With HSE06 on r2SCAN geometries, we obtain for B-substituted 4H-SiC (P63mc, 2.08% of C atoms replaced, dopant density 1.0×10²¹ cm⁻³) (ordered array of neutral impurities on quasi-cubic (k) sites, 4 nearest-neighbor Si, pure host's r2SCAN lattice, local symmetry 3m, spin-orbit coupling neglected) (remark: not checked against measurements; another form is close in energy, and other methods may prefer it; its carriers are neither clearly free nor bound) a spin magnetic moment per dopant atom of 1 μ_B, a magnetic moment of the boron atom of 0.14 μ_B and a magnetic moment on the neighbours of B of 0.09 μ_B.

Calculations on R3m InGaZnO4 with 25% of the Ga atoms replaced by Ce (3.1×10²¹ cm⁻³) (crystalline, separate Ga and Zn layers, periodic dopants (q = 0), undoped r2SCAN cell, w/o SOC) with r2SCAN (remark: not checked against measurements; its carriers are neither clearly free nor bound) yield a spin magnetic moment per dopant atom of 0.79 μ_B, a magnetic moment of the cerium atom of 0.57 μ_B and a magnetic moment on the neighbours of Ce of -0.04 μ_B.

Calculations on 3C-SiC (F-43m) with In on 1.56% of the Si sites (7.6×10²⁰ cm⁻³) (periodic array of neutral dopants, at the undoped r2SCAN lattice, no spin-orbit coupling) with TASK on r2SCAN geometries (remark: not checked against measurements; its carriers are neither clearly free nor bound) yield a spin magnetic moment per dopant atom of 0.88 μ_B, a magnetic moment of the indium atom of 0.06 μ_B and a magnetic moment on the neighbours of In of 0.23 μ_B.

With TASK on r2SCAN geometries, we obtain for monoclinic β-Ga2O3 (C2/m) with 8.33% of the Ga atoms replaced by Ta (3.2×10²¹ cm⁻³) (charge-neutral periodic doping, site bonded to 6 oxygen atoms, cell fixed to the undoped r2SCAN lattice, no spin-orbit interaction) (remark: not checked against measurements; dopant states pin the Fermi level, so the carrier count is an estimate) a spin magnetic moment per dopant atom of 1.61 μ_B, a magnetic moment of the tantalum atom of 1.18 μ_B and a magnetic moment on the neighbours of Ta of -0.09 μ_B.

Calculations on 3C-SiC:B (F-43m, 1.56% of C sites, [B] = 7.6×10²⁰ cm⁻³) (periodic dopants in the neutral charge state, lattice vectors of the r2SCAN-relaxed undoped host, spin-orbit effects omitted) with TASK on r2SCAN geometries (remark: not checked against measurements; its carriers are neither clearly free nor bound) yield a spin magnetic moment per dopant atom of 0.96 μ_B, a magnetic moment of the boron atom of 0.15 μ_B and a magnetic moment on the neighbours of B of 0.08 μ_B.

With TASK on r2SCAN geometries, we obtain for 3C-SiC (F-43m) with B on 3.7% of the C sites (1.8×10²¹ cm⁻³) (periodic array of neutral dopants, at the undoped r2SCAN lattice, no spin-orbit coupling) (remark: not checked against measurements; its carriers are neither clearly free nor bound) a spin magnetic moment per dopant atom of 0.85 μ_B, a magnetic moment of the boron atom of 0.16 μ_B and a magnetic moment on the neighbours of B of 0.09 μ_B.

With TASK on r2SCAN geometries, we obtain for 4H-SiC (P63mc) with Bi on 6.25% of the C sites (3.0×10²¹ cm⁻³) (periodic array of neutral dopants, site beside 4 Si (hexagonal), at the undoped r2SCAN lattice, site symmetry 3m, no spin-orbit coupling) (remark: not checked against measurements; another form is close in energy, and other methods may prefer it) a spin magnetic moment per dopant atom of 0.51 μ_B, a magnetic moment of the bismuth atom of 0.12 μ_B and a magnetic moment on the neighbours of Bi of 0.07 μ_B.

Calculations on chlorine-doped 2H-MoSe2 (P63/mmc) at a doping concentration of 2.0×10²¹ cm⁻³ (6.25% of Se sites) (layered bulk, neutral dopants in a periodic supercell, undoped r2SCAN+rVV10 lattice parameters, without SOC) with HSE06 on r2SCAN+rVV10 geometries (remark: not checked against measurements; its carriers are neither clearly free nor bound) yield a spin magnetic moment per dopant atom of 0.99 μ_B, a magnetic moment of the chlorine atom of 0.04 μ_B and a magnetic moment on the neighbours of Cl of 1.31 μ_B.

With TASK on r2SCAN geometries, we obtain for GaN (P63mc) with Ge on 6.25% of the N sites (2.7×10²¹ cm⁻³) (periodic array of neutral dopants, at the undoped r2SCAN lattice, no spin-orbit coupling) (remark: not checked against measurements) a spin magnetic moment per dopant atom of 0.55 μ_B, a magnetic moment of the germanium atom of 0.17 μ_B and a magnetic moment on the neighbours of Ge of 0.09 μ_B.

With HSE06 on r2SCAN+rVV10 geometries, we obtain for tantalum-doped 2H-WSe2 (P63/mmc) at a doping concentration of 2.0×10²¹ cm⁻³ (12.5% of W sites) (layered bulk, neutral dopants in a periodic supercell, undoped r2SCAN+rVV10 lattice parameters, without SOC) (remark: not checked against measurements) a spin magnetic moment per dopant atom of 0.32 μ_B, a magnetic moment of the tantalum atom of 0.06 μ_B and a magnetic moment on the neighbours of Ta of 0.01 μ_B.

With HSE06 on r2SCAN geometries, we obtain for monoclinic β-Ga2O3 (C2/m) with 8.33% of the Ga atoms replaced by Ti (3.2×10²¹ cm⁻³) (charge-neutral periodic doping, site bonded to 6 oxygen atoms, cell fixed to the undoped r2SCAN lattice, no spin-orbit interaction) (remark: not checked against measurements) a spin magnetic moment per dopant atom of 1 μ_B, a magnetic moment of the titanium atom of 0.89 μ_B and a magnetic moment on the neighbours of Ti of -0.03 μ_B.

Calculations on heavily doped InP (F-43m) with 1.56% substitution of In by Ge ([Ge] = 3.1×10²⁰ cm⁻³) (periodically arranged neutral impurities, cell dimensions from r2SCAN+rVV10 for the undoped crystal, no spin-orbit interaction) with TASK on r2SCAN geometries (remark: not checked against measurements; its carriers are neither clearly free nor bound) yield a spin magnetic moment per dopant atom of 0.69 μ_B, a magnetic moment of the germanium atom of 0.14 μ_B and a magnetic moment on the neighbours of Ge of 0.20 μ_B.